Simulation summary

[r2SCAN+rVV10] orthorhombic RbErZnS3 (Cmcm): energy separation between the two highest valence bands = 0.02 eV
[HSE06] trigonal YbAl2C2 (P-3m1): computed bandgap energy = 0.33 eV
[r2SCAN shifted to the HSE06 gap] rhombohedral LaAu3F12 (R-3c): long-wavelength index of refraction = 1.63, electronic dielectric constant = 2.67, optical constant n at 589 nm = 1.66, birefringence in the long-wavelength limit = 0.146, birefringence (λ = 589 nm) = 0.158, Abbe number V_d = 41
[r2SCAN] awaruite (FeNi3): ΔH_f = -0.13 eV/atom
[r2SCAN] monoclinic BaCm(PO4)2 (C2/c): site-projected magnetic moment of curium = 6.08 μ_B
[r2SCAN shifted to the HSE06 gap] RhAs2 (P21/c): long-wavelength index of refraction = 4.78, electronic dielectric constant = 22.8, optical constant n at 589 nm = 4.80, birefringence in the long-wavelength limit = 0.288, birefringence (λ = 589 nm) = 1.002, E_onset (direct absorption, α = 1/μm) = 0.81 eV
[r2SCAN shifted to the HSE06 gap+SOC] tetragonal Cs2TlZrOF5 (I4mm): E_onset (direct absorption, α = 1/μm) = 5.25 eV, computed absorption onset relative to the band gap = 0.18 eV, E_onset (direct absorption, α = 10/μm) = 5.33 eV, absorption coefficient at 589 nm from direct transitions = 0.00 per μm, ideal solar cell efficiency for a 0.5 μm thick absorber with direct absorption only = 0.0 %
[r2SCAN] tetragonal Ti3Mn2Ag (P4/mmm): wavelength of the reflectance dip = 690 nm, dip reflectance = 52 %
[r2SCAN] monoclinic La3Zn2Si4 (C2/m): unscreened intraband plasma energy = 3.08 eV, smallest eigenvalue of the unscreened plasma frequency tensor = 2.51 eV, lowest plasmon energy ħω_pl = 13.85 eV, −Re(ε)/Im(ε) at a wavelength of 633 nm = 0.01, solar absorptance of an opaque sample = 49 %, VLT (10 nm film) = 30 %
[r2SCAN] tetragonal NiCu2Au (P4/mmm): minimum Ni–Cu interatomic distance = 2.43 Å, minimum Cu–Au interatomic distance = 2.68 Å
[r2SCAN+rVV10] hexagonal BaCaAsH (P6_3mc): absolute value of eQV_zz/h at the calcium nucleus = 1.94 MHz, highest Ca NQR frequency = 0.416 MHz, principal EFG component V_zz at the As site = 2.43 ×10²¹ V/m², asymmetry parameter η of the As EFG tensor = 0.00, absolute value of eQV_zz/h at the arsenic nucleus = 18.3 MHz, highest As NQR frequency = 9.15 MHz
[r2SCAN] tetragonal CoPtSi4 (P4/mmm): ε_2 at 0.5 eV excluding the intraband (Drude) term = 33, ε_2 at 0.75 eV excluding the intraband (Drude) term = 43, ε_2 at 1 eV excluding the intraband (Drude) term = 24, ε_2 at 1.25 eV excluding the intraband (Drude) term = 14, ε_2 at 1.5 eV excluding the intraband (Drude) term = 11, ε_2 at 2 eV excluding the intraband (Drude) term = 7.9
[r2SCAN+rVV10] triclinic C10H24Cl4CuN4S2 (P-1): absolute value of eQV_zz/h at the sulfur nucleus = 35.5 MHz, highest S NQR frequency = 20.3 MHz
[r2SCAN] tetragonal CuZnS2 (P-4m2): absolute value of eQV_zz/h at the zinc nucleus = 2.52 MHz, highest Zn NQR frequency = 0.756 MHz, principal EFG component V_zz at the S site = 1.82 ×10²¹ V/m², asymmetry parameter η of the S EFG tensor = 0.07, absolute value of eQV_zz/h at the sulfur nucleus = 3.06 MHz, highest S NQR frequency = 1.53 MHz
[r2SCAN] orthorhombic Ca7Tl2PbN2 (Cmmm): average Bader volume per Ca atom = 15.1 Å³, average Bader volume per Tl atom = 46.5 Å³, average Bader volume per Pb atom = 53.8 Å³, average Bader volume per N atom = 20.6 Å³
[r2SCAN] YRh4Sn (F-43m): average net Bader charge per Y atom = 1.70 e, average net Bader charge per Rh atom = -0.53 e, average net Bader charge per Sn atom = 0.40 e
[r2SCAN] Na2LiScCl6 (R3): hole effective mass in the ab plane = 6.0 m₀, m*_h,∥c = 2.8 m₀
[r2SCAN] orthorhombic Hf4CuN2 (Cmcm): average volume per atom = 14.6 Å^3/atom
[r2SCAN+rVV10] K3Ce3MnS8 (R-3m): plasma frequency ω_p = 0.19 eV, v_F,rms = 0.17 ×10⁵ m/s, λ × ρ_0 = 310 ×10⁻¹⁶ Ω m², minimum unscreened plasma frequency = 0.06 eV, largest principal plasma frequency = 0.22 eV, ρλ along the most favorable axis = 211 ×10⁻¹⁶ Ω m²
[HSE06] AgAuV2S4 (P-3m1): magnitude of the largest V magnetic moment within atomic spheres = 1.26 μ_B
[r2SCAN] Hf3Ti2Ir3 (P63/mcm): occupation n_5d per Hf atom = 3.0, Hf 5d-band center vs. E_F (occupied states) = -2.49 eV, occupation n_3d per Ti atom = 2.9, Ti 3d-band center vs. E_F (occupied states) = -2.06 eV, occupation n_5d per Ir atom = 7.9, Ir 5d-band center vs. E_F (occupied states) = -3.37 eV
[r2SCAN] monoclinic YAg3In2 (C2/m): DOS at the Fermi level = 0.39 per eV per atom
[r2SCAN] tetragonal NdMnSbO (P4/nmm): electron eff. mass (ab plane) = 2.3 m₀, electron effective mass along c = 2.7 m₀
[r2SCAN+rVV10] Na3PaU2Se6 (C2/m): net spin moment = 0.00 μB/atom
[r2SCAN] orthorhombic Au3InSb (Cmcm): average net Bader charge per Au atom = -0.47 e, average net Bader charge per In atom = 0.84 e, average net Bader charge per Sb atom = 0.56 e
[r2SCAN+rVV10] rhombohedral Ba2RhZn (R3m): Ba 5d contribution to N(E_F) in states per eV per Ba atom = 0.71, Rh 4d contribution to N(E_F) in states per eV per Rh atom = 0.46, Zn 3d contribution to N(E_F) in states per eV per Zn atom = 0.014
[r2SCAN] CaLaNi4Sn2 (P-6m2): ε_2 at 3 eV excluding the intraband (Drude) term = 7.7, ε_2 at 5 eV excluding the intraband (Drude) term = 6.4
[r2SCAN+rVV10] rhombohedral SnSiO3 (R-3): elastic shear modulus = 45.4 GPa, Young's modulus E = 106 GPa, Poisson's ratio ν = 0.17, theoretical density = 4.86 g/cm3, bulk modulus = 24.7 GPa, universal elastic anisotropy index = 7.4
[r2SCAN] tetragonal Rb2ZrI4Br2 (I4/mmm): E_g (r2SCAN, no SOC) = 2.06 eV
[r2SCAN] Ta5MoMn4 (P4/mmm): DOS at the Fermi level = 0.52 per eV per atom
[r2SCAN+U shifted to the HSE06 gap] triclinic CaCoO3 (P-1): E_onset (direct absorption, α = 1/μm) = 2.95 eV, computed absorption onset relative to the band gap = 0.14 eV, E_onset (direct absorption, α = 10/μm) = 3.17 eV, absorption coefficient at 589 nm from direct transitions = 0.00 per μm, ideal solar cell efficiency for a 0.5 μm thick absorber with direct absorption only = 5.2 %
[r2SCAN] monoclinic K2ReO4 (C2/m): electron effective mass m* = 7.00 m₀